## freestanding (111)-oriented ZrO$_2$ thin film 6 cation layers thick, cut from the ferroelectric orthorhombic Pca2_1 phase, polar axis c, with 1 × (OH⁻ added on the positive face and H⁺ added on the negative face), doped with 1 La for Zr and 1 interstitial H per 46 Å² cell, dopants in the outermost cation layer at the polarization's negative face
PBEsol on r²SCAN+rVV10 geometries results
remark: the same calculation in r2SCAN+rVV10 missed its lab check
E$_{seg}$(La) relative to mid-slab sites (negative if the segregated site is preferred): -1.896 eV per La

## a free-standing (111) film of 6 cation layers cut from polar orthorhombic (Pca21) HfO2, polar axis c, with 1 × (OH⁻ added on the positive face and H⁺ added on the negative face), doped with 1 La for Hf and 1 interstitial H per 45 Å² cell, dopants in the outermost cation layer at the polarization's positive face
PBEsol on r²SCAN+rVV10 geometries results
remark: the same calculation in r2SCAN+rVV10 missed its lab check; includes a lasting rearrangement of the host
E$_{seg}$(La) relative to mid-slab sites (negative if the segregated site is preferred): -2.626 eV per La

## unsupported ($\bar{1}$11) nanosheet comprising 6 cationic layers of m-Hf$_{0.5}$Zr$_{0.5}$O$_2$ (P21/c), Hf and Zr in alternate planes, 2×1 cell, bare, doped with 2 La for Hf and 1 O vacancy per 88 Å² cell, dopants in the outermost cation layer
one-shot HSE06 on r²SCAN+rVV10 orbitals and geometries results
remark: the same calculation in r2SCAN+rVV10 missed its lab check
E$_{seg}$(La) relative to mid-slab sites (negative if the segregated site is preferred): -1.778 eV per La